vacant W site in free-standing monolayer 2H-WTe2 by r2SCAN+rVV10 + SOC (remark: such values missed their lab check) -> transition level above valence band (-1/-2) 1.21 eV, transition level below conduction band (-1/-2) -0.35 eV, transition level relative to the vacuum level (-1/-2) -3.38 eV
InEt3 adsorbed on bare amorphous InGaZnO4, coverage 0.86 per nm², reacted: split into InC4H10 (on O) and C2H5 (on In), 1 In-C bond opened by ωB97M-V//r2SCAN+rVV10 (remark: not checked against measurements; one small patch, and a learned potential made the glass; other products may be lower) -> reactive adsorption energy from the gas (negative if exothermic) -2.99 eV
PO(ad) → O(ad) + P(ad) on IrSi(011) (Si termination, b < a < c) by optB88-vdW//rev-vdW-DF2 (remark: the same calculation in rev-vdW-DF2 missed its lab check; the top lies below the separated reactants or products) -> activation barrier from the adsorbed reactant 1.33 eV
polar orthorhombic (Pca21) HfO2 with Sc on 12.5% of the cation sites and compensating vacancies on 3.12% of the O sites, (001) film at +2% biaxial strain, one quasi-random Hf28Sc4O62 cell by r2SCAN+rVV10 -> volume per cation site 34.02 Å³, mean polar displacement of the anions from their fluorite sites 0.230 Å, mean in-plane stress (positive if tensile) 8.3 GPa
H-transfer step from adsorbed CH3CH2C(O)CHCHCCHCH to the Mo(110) surface, CH3CH2C(O)CHCHCCHCH* → CH3CH2C(O)CCHCCHCH* + H* by harmonic transition-state theory on rev-vdW-DF2 (remark: this method missed its lab check on barriers) -> log10 of the forward rate constant in s⁻¹ (200 °C) 10.7, log10 of the forward rate constant in s⁻¹ (300 °C) 11.2, log10 of the forward rate constant in s⁻¹ (400 °C) 11.5, log10 of the backward rate constant in s⁻¹ (300 °C, per site at unit coverages) 5.5
organosilicate glass (SiCOH) with 25% of its bridges as Si-CH2-Si (Si32C16O48H32 model), one He atom, at one cell's bottleneck, in a ring of 8 Si, 2 C and 6 O atoms, centred 1.22 Å from the nearest atom of the undisturbed glass, closest contact He to H 2.13 Å by r2SCAN+rVV10 (remark: not checked against measurements; the glass is a bond-switching model) -> barrier to permeation (highest point of the easiest path through the glass, relative to the free gas) 0.19 eV, barrier to diffusion (highest point of the easiest path through the glass, relative to the lowest site) 0.23 eV, zero-point correction to the barrier to permeation 0.03 eV
a free-standing (-111) film of 5 cation layers cut from monoclinic (P21/c) Hf0.5Zr0.5O2, Hf and Zr in alternate planes, with 1 H2O taken up on each face per 44 Å² cell by PBEsol on r2SCAN+rVV10 geometries (remark: not checked against measurements; sensitive to the arrangement of H) -> magnitude of the difference between its faces' vacuum levels 0.54 eV
α-cristobalite SiO2(101) surface with 4.9 single silanol groups per nm², C atom (in C13H17HfO4; bonded to O and 3 C) of the adsorbed product of the step O-Hf(MeCp)2(OMe)* + O3 → O-Hf(MeCp)(OMe)(MeCpO3)* (earlier: Hf(MeCp)2Me(OMe) binds at O-H and loses Me as CH4), coverage 0.61 per nm² by PBEsol ΔSCF on r2SCAN+rVV10 geometries (remark: not checked against measurements; the product may have lower forms) -> core-level C 1s binding-energy shift (relative to C bonded to 3 C and Hf in gaseous Hf(MeCp)2Me(OMe)) 2.06 eV
Si(001)-2x1:H, reaction Si3H8(g) + H* → Si2H5* + SiH4(g) (exchange with a surface group; the molecule's Si atom gives one of its own H atoms to the leaving group, and takes the surface's) at a surface Ge atom next to Ge, 2.36 nm² cell by transition-state theory on RPBE//r2SCAN+rVV10 (remark: not checked against measurements) -> log10 of the rate of crossing the barrier in s⁻¹ (from the gas at 1 Torr, per free site, 400 °C) -14.5, log10 of the rate of crossing the barrier in s⁻¹ (from the gas at 1 Torr, per free site, 600 °C) -10.9, log10 of the rate of crossing the barrier in s⁻¹ (from the gas at 1 Torr, per free site, 800 °C) -8.6, log10 of the rate of crossing the barrier in s⁻¹ (from the gas at 1 Torr, per free site, 1000 °C) -7.0
(010) 180° domain wall in orthorhombic Pca21 ZrO2, with the tetragonal pattern kept and the polar layers in register, at +1% biaxial strain across the polar axis by LDA on r2SCAN+rVV10 geometries (remark: not checked against measurements) -> wall energy 334 mJ/m², barrier for the whole wall to move one step (with oxygen staying in its cation tetrahedron) 9.7 mJ/m²
MnI(CO)⁻ formation from gaseous MnI(CO)2 by electron-induced dipolar dissociation with loss of CO⁺ by ωB97M-V//ωB97X-D3(BJ) (remark: not checked against measurements; spin-contaminated) -> thermochemical threshold energy at 0 K 13.62 eV
unsaturated bond on a Si atom bonded to three C atoms, close to the interface of Al2O3 on 4H-SiC(0001), 0.9 Å into the 4H-SiC from interface 1, the Si face, (0001), of 4H-SiC against Al2O3 by DFT-HSE06 (remark: one site in one model; this method failed its lab check) -> vertical level above valence band of 4H-SiC (charge 0 to -1) 3.29 eV, relaxation energy after the vertical transition (charge 0 to -1) 0.77 eV, vertical level above valence band of 4H-SiC (charge -1 to 0) 1.49 eV, relaxation energy after the vertical transition (charge -1 to 0) 1.03 eV, mass-weighted displacement ΔQ between the charge states (0/-1) 2.3 amu^½ Å